Computed values

Calculations on the reaction Mo(PhEt)2 → C16H19Mo* + H* (by C-H scission, on the surface's metal atoms; Mo(PhEt)2 = bis(ethylbenzene)molybdenum) at a full inhibitor layer of trimethoxy(propyl)silane (bound by Si(nPr)(OMe)3 → SiC5H13O2* + CH3O*; 1.7 per nm²), less one molecule per cell, on bare TiN(100) (1.78 nm² cell) with rev-vdW-DF2//r2SCAN+rVV10 (remark: not checked against measurements; an unconfirmed saddle; its electronic state is in doubt) yield a saddle-point energy relative to the isolated reactants of 0.49 eV, an activation energy Ea referenced to the adsorbed state of 1.29 eV and a TS energy on the inhibited surface relative to that on the uninhibited surface, each at its best site of 0.30 eV. Calculations on the formation of HN(CH3)2* and Al* from Al(N(CH3)2)* and H* on the Al/Co-terminated (110) surface of CoAl with harmonic transition-state theory on r2SCAN+rVV10//rev-vdW-DF2 (remark: the same calculation in rev-vdW-DF2 missed its lab check on barriers; the saddle is only one stage's, and another may be higher; DFT didn't follow the whole path; the slab's lower magnetic state isn't used) yield a log₁₀(k1/s⁻¹), forward step, per site with θ = 1 for each adsorbed reactant, T = 200 °C of -7.5, a log₁₀(k1/s⁻¹), forward step, per site with θ = 1 for each adsorbed reactant, T = 300 °C of -4.0, a log₁₀(k1/s⁻¹), forward step, per site with θ = 1 for each adsorbed reactant, T = 400 °C of -1.5 and a 300 °C reverse rate constant per site at unit coverages, log10(k/s⁻¹) of 7.9. With PBE0-D3(BJ)//ωB97X-D3(BJ), we obtain for the gas-phase dissociative ionization e⁻ + Pt(C2H4)(CO)2 → Pt(C2H4)(CO)⁺ + CO + 2 e⁻ (remark: not checked against measurements) a 0 K thermochemical threshold energy of 9.80 eV. Calculations on a neutral Ar atom interacting with a neutral V atom in vacuum (lowest electronic state found, interaction energy divided by the bare nuclear Coulomb repulsion) with scalar-relativistic r2SCAN (remark: not checked against measurements; r2SCAN's free V atom has a configuration that isn't the lowest in CCSD(T)) yield a φ(r = 2.4 Å) of 8.27e-05, a φ(r = 2.6 Å) of 3.38e-05 and a φ(r = 2.8 Å) of 1.25e-05. Calculations on a N interstitial in wurtzite gallium nitride (charge +2, C1 but nearly Cs symmetry, local vibrational mode: the highest of 3, mainly a stretch of N-N) with PBEsol at r2SCAN's lattice yield an ω_harm of 1729 cm^-1. Calculations on a Zn atom (bonded to 4 O; to 5 O without the defect; 2.43 Å from the defect) at an O vacancy holding one H (charge +1; as H on metal; the missing O was bonded to 3 In and 1 Zn; nearest metals In at 2.1 Å, In at 2.2 Å, Zn at 2.4 Å, In at 2.8 Å and In at 3.4 Å) in amorphous phase of In-Ga-Zn-O with 10:1:1 cation stoichiometry with LAK on r2SCAN geometries (remark: such values missed their lab check; a learned potential made the glass) yield a ⁶⁷Zn quadrupole coupling constant (C_Q) of 30.6 MHz. Calculations on CHC* dissociation into CH* and C* on the Al-terminated γ-TiAl(110) surface with rev-vdW-DF2 yield a length of the breaking C-C bond at the TS of 2.08 Å, a magnitude of the TS imaginary frequency with the slab atoms held fixed of 423 cm^-1, a q_Bader(ads) at the TS of -3.33 e and a ΔZPE‡ (forward) of -0.07 eV. Calculations on the complex formed by substitutional Au and substitutional Al in c-silicon (charge -1, spin 1/2, about Cs symmetry, nucleus: Si with 4 Si at 2.32 to 2.36 Å, 4.7 Å from the atom with the most spin, mean of 2 alike) with PBEsol on HSE06 geometries yield a spin density integrated over the atom's Voronoi cell of 0.016 electrons. Calculations on Sr7Au3 in P63mc (structure optimized with r2SCAN) with r2SCAN with spin–orbit coupling + Boltzmann transport with a constant mean free path (remark: not checked against measurements) yield an orbital contribution to the transverse MR ratio (3-axis avg., B·λ = 100 T·nm) of 4.1 %, an orbital contribution to the transverse MR ratio (3-axis avg., B·λ = 1000 T·nm) of 78 %, a three-axis-averaged longitudinal orbital magnetoresistance at Bλ = 100 T·nm of 1.5 % and a three-axis-averaged longitudinal orbital magnetoresistance at Bλ = 1000 T·nm of 20 %. Calculations on gaseous CCl2Br (name: bromodichloromethyl radical) with r2SCAN-D4//ωB97X-D3(BJ) (remark: not checked against measurements) yield a vertical ionisation energy (VIE) of 8.34 eV, a vertical electron affinity of 0.64 eV, an EA_ad of 2.03 eV and a vertical detachment energy (VDE) of the anion of 3.03 eV. Calculations on In on Li's site in ferroelectric LiNbO3 in R3c with r²SCAN yield an unpaired electron count at charge +2 of 0.0 and an unpaired electron count at charge +1 of 1. With transition-state theory on rev-vdW-DF2//r2SCAN+rVV10, we obtain for the reaction [C4H9O3P]H* + Hf(NMe2)4 → [C4H9O3P]Hf(NMe2)3* + HNMe2 (Hf(NMe2)4 = tetrakis(dimethylamido)hafnium) at a full inhibitor layer of butylphosphonic acid (bound by BuPO3H2 → PC4H10O3* + ½ H2; 5.9 per nm²) on pristine Mo(110) (1.54 nm² supercell, gas pressure 10 Pa) (remark: not checked against measurements; from a constrained structure, not a true saddle; with estimated vibrations) an activation energy for reaction out of the adsorbed state from the Arrhenius equation at 250 °C of 5.60 eV, a log10 of the surface reaction rate constant relative to the adsorbed state, k in s⁻¹, T = 250 °C of -44.9 and a log10 of the fraction of impinging molecules that react at 250 °C of -60.4.